First-principles data

## Cu3NiO6 [P21]
r²SCAN+U results
density: 6.15 g cm⁻³
decomposition energy (negative if stable): 67 meV/atom
Fermi-level density of states: 0.11 per eV per atom

## Ba2SiSb6 [C2/c, No. 15]
r2SCAN meta-GGA results
density: 5.47 g cm⁻³
decomposition energy (negative if stable): 56 meV/atom
E_coh per atom: 3.23 eV/atom